* β-silicon carbide, under biaxial strain of -1% in the (111) plane: Tersoff (force field) lowest optical phonon at the zone centre (negative if imaginary) 997.4 cm⁻¹
* ordered In0.5Sc0.5N (P3m1): PET-OMat-S (machine-learned potential) (remark: without LO-TO splitting) highest zone-center phonon frequency 557 cm-1
* MgZnS2 (R-3m): PET-MAD-S 1.6 (machine-learned potential) volume 17.0 Å³/atom
* Al2B2N3As (P3m1): rev-vdW-DF2 density of states within about 0.2 eV of the Fermi level 0.078 states/eV per atom